| compound | case | theory | remark | result |
|---|---|---|---|---|
| amorphous SiO2 with 4.1 OH/nm² | reaction nPrCOOH → C4H7O2* + H* (by O-H scission, opening one of the surface's Si-O bonds; nPrCOOH = butanoic acid), 1.45 nm² periodic slab model | r²SCAN+rVV10 | not checked against measurements; one patch of a glass that a learned potential made; the slab has a lower form | ΔE, separated reactants → adsorbed products -0.87 eV |
| glassy InGaZnO4 | O atom (bonded to 2 In and 2 Zn; 3.24 Å from the defect) at interstitial H (charge -1; as H on metal; nearest metals Zn at 1.7 Å, Ga at 1.9 Å, In at 3.0 Å, In at 3.3 Å and Zn at 3.4 Å) | HSE06 on r²SCAN geometries | such values missed their lab check; a learned potential made the glass; usually not the lowest form at this charge | ¹⁷O quadrupolar coupling constant C_Q -2.54 MHz |
| Ru (0001), bare | reaction Hf(NMe2)4 → Hf(NMe2)3* + NMe2* (Hf(NMe2)4 = tetrakis(dimethylamido)hafnium) at a full inhibitor layer of butanal (bound by butanal → C4H7O* + ½ H2; 3.8 per nm²), less one molecule per cell,, at a gas pressure of 10 Pa, in a 1.57 nm² simulation cell | transition-state theory on optB88-vdW//r²SCAN+rVV10 | not checked against measurements; a higher saddle may lie on the way; the inhibitors move aside, over an unknown barrier; the product can fall back, so it assumes a further step that takes 1 s; with estimated vibrations | log10 of the net rate per site in s⁻¹ at 150 °C, ignoring competing reactions 2.6; log10 of the net rate per site in s⁻¹ at 250 °C, ignoring competing reactions -1.7; log10 of the net rate per site in s⁻¹ at 350 °C, ignoring competing reactions -4.6 |
| MoO2Cl2 on the bare p(2×2)-reconstructed Si(100) surface with buckled dimers | undissociated, 0.85 molecules/nm² | RPBE-D3//r²SCAN+rVV10 | the same calculation in r2SCAN+rVV10 missed its lab check; at best metastable, as a reacted form is lower in r2SCAN+rVV10 | adsorbate binding energy E_b (more negative = stronger binding) -2.05 eV |
| amorphous HfO2 with 6.7 OH/nm² | (cyclopentadienyl)tris(dimethylamido)hafnium adsorbed on a full inhibitor layer of pyrrole (bound by pyrrole + OH* → C4H4N* + H2O; 3.3 per nm²), less one molecule per cell,, 1.19 nm² periodic slab model | HSE06-D3(BJ)//r²SCAN+rVV10 | not checked against measurements; one patch of a glass that a learned potential made | adsorption energy of the intact molecule, negative when bound -1.60 eV |
| the gas-phase reaction CoCl2 + H2 → CoHCl + HCl | - | PBE0-D3(BJ) | - | absolute value of the TS imaginary frequency 148 1/cm; breaking H-H bond length in the transition state 1.656 Å; R_TS(Co-Cl) for bond breaking 2.579 Å; internuclear distance of the partially formed Cl-H bond in the activated complex 1.329 Å; internuclear distance of the partially formed Co-H bond in the activated complex 1.600 Å |
| bond scission of adsorbed C2H6 that gives C2H5* and H* on iridium (211) | - | r²SCAN+rVV10//rev-vdW-DF2 | not checked against measurements | reaction energy with each species adsorbed separately -0.95 eV |
| diffusion of subsurface H toward the stepped Mo(321) surface | initial state: most stable subsurface site down to 2.15 Å, final state: most stable surface site, 1.8 H atoms nm⁻², tunneling excluded | BEEF-vdW + harmonic transition-state theory on rescaled rev-vdW-DF2 geometries and vibrations | - | log₁₀(k/s⁻¹) at 200 °C 12.4; log₁₀(k/s⁻¹) at 300 °C 12.5; log₁₀(k/s⁻¹) at 400 °C 12.7 |